DFT results

crystal & system & functional & remark & result \\
\hline
amorphous mixed oxide of indium, gallium and zinc in the atomic proportions 3:1:1 & O atom (neighbours Ga at 1.82 Å (which has 4 O), In at 2.08 Å (6 O), In at 2.13 Å (5 O)), pristine, quenched model 6 & r2SCAN & not checked against measurements; a learned potential made the glass & initial-state chemical shift of the O 1s binding energy from its mean in the defect-free film -0.19 eV \\
a-Ga-Zn-O (cation ratio Ga:Zn = 1:2) & O atom (bonded to 2 Ga and 1 Zn; 3.79 Å from the defect) at interstitial H (charge +1; as a hydroxyl; nearest metals Zn at 2.3 Å, Zn at 2.4 Å, Ga at 2.6 Å, Zn at 2.7 Å and Zn at 3.1 Å) & r2SCAN & not checked against measurements; a learned potential made the glass; includes a lasting rearrangement of the glass; without the cell's charged background, about 0.2 eV higher per unit of positive charge; with the core hole its sign may differ & initial-state chemical shift of the O 1s binding energy from its mean in the defect-free film -0.09 eV; O 1s binding energy shift in the initial-state approximation, relative to the same atom without the defect 0.04 eV \\
amorphous mixed oxide of indium, gallium and zinc in the atomic proportions 5:1:6 & O atom (bonded to 4 In; 3.16 Å from the defect) at an O vacancy with one H 2.7 Å away (charge -1; as H on metal; the missing O was bonded to 1 In, 1 Ga and 1 Zn; the metals nearest to the vacant site are Ga at 1.6 Å, Zn at 1.7 Å, In at 2.3 Å, Zn at 3.2 Å and Zn at 3.7 Å) & r2SCAN & not checked against measurements; a learned potential made the glass; it may ionize in a larger cell; metals trap two of the electrons, and in HSE06 such forms are almost never as stable as charge +1; without the cell's charged background, about 0.2 eV higher per unit of positive charge; with the core hole its sign may differ & initial-state chemical shift of the O 1s binding energy from its mean in the defect-free film -0.09 eV; O 1s binding energy shift in the initial-state approximation, relative to the same atom without the defect 0.09 eV \\
a-Ga-Zn-O (cation ratio Ga:Zn = 2:1) & O atom (bonded to 2 Ga and 2 Zn; 2.86 Å from the defect) at interstitial H (charge -1; as H on metal; nearest metals Ga at 1.5 Å, Zn at 2.4 Å, Ga at 2.5 Å, Ga at 2.9 Å and Ga at 3.3 Å) & r2SCAN & not checked against measurements; a learned potential made the glass; usually not the lowest form at this charge; without the cell's charged background, about 0.2 eV higher per unit of positive charge; with the core hole its sign may differ & initial-state chemical shift of the O 1s binding energy from its mean in the defect-free film -0.26 eV; O 1s binding energy shift in the initial-state approximation, relative to the same atom without the defect -0.12 eV \\
amorphous InGaZnO4 generated with a cooling rate of 3 K/ps & O atom (bonded to 3 In and 1 Ga; 3.30 Å from the defect) at an O vacancy holding one H (charge +1; as H on metal; the missing O was bonded to 1 In, 1 Ga and 1 Zn; nearest metals Zn at 1.8 Å, In at 2.0 Å, Ga at 2.5 Å, Ga at 3.3 Å and In at 3.7 Å) & r2SCAN & not checked against measurements; a learned potential made the glass; without the cell's charged background, about 0.2 eV higher per unit of positive charge; with the core hole its sign may differ & initial-state chemical shift of the O 1s binding energy from its mean in the defect-free film -0.13 eV; O 1s binding energy shift in the initial-state approximation, relative to the same atom without the defect 0.08 eV \\
amorphous In-Zn oxide (In:Zn = 1:3) & O atom (bonded to 4 Zn; 3.56 Å from the defect) at interstitial H (charge -1; as a hydroxyl; nearest metals Zn at 2.5 Å, In at 2.5 Å, Zn at 2.6 Å, In at 2.7 Å and Zn at 2.7 Å) & r2SCAN & not checked against measurements; a learned potential made the glass; it may ionize in a larger cell; metals trap two of the electrons, and in HSE06 such forms are almost never as stable as charge +1; without the cell's charged background, about 0.2 eV higher per unit of positive charge; with the core hole its sign may differ & initial-state chemical shift of the O 1s binding energy from its mean in the defect-free film -0.24 eV; O 1s binding energy shift in the initial-state approximation, relative to the same atom without the defect -0.06 eV \\
amorphous mixed oxide of indium, gallium and zinc in the atomic proportions 1:4:1 & O atom (bonded to 1 In, 1 Ga and 1 Zn; 2.76 Å from the defect) at interstitial H (charge +1; as a hydroxyl; nearest metals Ga at 2.4 Å, Ga at 2.4 Å, Ga at 2.8 Å, Zn at 3.0 Å and Ga at 3.1 Å) & r2SCAN & not checked against measurements; a learned potential made the glass; without the cell's charged background, about 0.2 eV higher per unit of positive charge; with the core hole its sign may differ & initial-state chemical shift of the O 1s binding energy from its mean in the defect-free film -0.25 eV; O 1s binding energy shift in the initial-state approximation, relative to the same atom without the defect 0.07 eV \\
a-Ga-Zn-O (cation ratio Ga:Zn = 5:1) & O atom (neighbours Ga at 1.84 Å (which has 4 O), Ga at 1.84 Å (4 O), Zn at 2.06 Å (4 O); 2.35 Å from the defect) at an O vacancy (charge +2; the missing O was bonded to 3 Ga and 1 Zn; nearest metals Zn at 2.3 Å, Ga at 2.4 Å, Ga at 2.5 Å, Ga at 2.6 Å and Ga at 3.2 Å) & r2SCAN & not checked against measurements; a learned potential made the glass; includes a lasting rearrangement of the glass; without the cell's charged background, about 0.2 eV higher per unit of positive charge; with the core hole its sign may differ & initial-state chemical shift of the O 1s binding energy from its mean in the defect-free film 0.32 eV; O 1s binding energy shift in the initial-state approximation, relative to the same atom without the defect 0.43 eV \\